(010)-oriented TiO2 surface in Pnma, no. 62, 7.5 Å thick film | DFT-PBE | surface energy 0.4 J/m² [measured: TiO2 (rutile, P42/mnm): mean surface energy = 2.2 J/m² (anhydrous surface)]